thermal ALD of Ni onto the Ni(111) surface, Ni(EtCp)2 pulse then N$_2$O pulse, doses: 10 Pa for 2 s then 100 Pa for 10 s, with 5 s purges; a mean-field microkinetic model on rev-vdW-DF2 (worse than guessing on published processes) (remark: this model missed its lab check; may miss an oxide, with no Hubbard U; the model has no sink for the precursor's carbon, so any that stays limits growth; self-limited growth); net Ni growth per cycle (300 °C) 1.9 atoms/nm²; net Ni growth per cycle (400 °C) 2.3 atoms/nm²
thermal ALD of NiSi on Ni/Si-terminated NiSi(010) (axes b < a < c) from NiCp2, then SiH3Cl, doses: 10 Pa for 2 s then 100 Pa for 10 s, with 5 s purges; a mean-field microkinetic model on r2SCAN+rVV10//rev-vdW-DF2 (worse than guessing on published processes) (remark: this model missed its lab check; growth from the precursor alone may be false; the model has no sink for the precursor's carbon, so any that stays limits growth; some by-products' volatility is assumed; no growth of NiSi; that may be false, as this functional puts deposition too far uphill); net Ni growth per cycle (100 °C) 0.00 atoms/nm²; net Si growth per cycle (100 °C) 0.0068 atoms/nm²